First-principles data

crystal & symmetry & theory & average volume per atom [Å^3/atom] \\
\hline
Cs4MnAs2Cl12 & R-3m, #166 & r²SCAN+U+rVV10 & 29 \\
CsCdSbS3 & P2_1/m, #11 & r²SCAN+rVV10 & 31 \\
InGa6 & P4/nbm, #125 & r2SCAN meta-GGA & 20 \\
K3EuP2S8 & P2_1, #4 & r²SCAN+rVV10 & 25 \\